{"formula": "Ru substituting for Ni at the Σ9 (221)[1-10] symmetric tilt grain boundary in CsCl-type NiAl", "case": "one solute atom per 0.74 nm²", "xc": "RPBE", "remark": "not checked against measurements", "lowest segregation energy, referenced to a substitutional site in bulk NiAl (negative values favour segregation) [eV]": 0.07}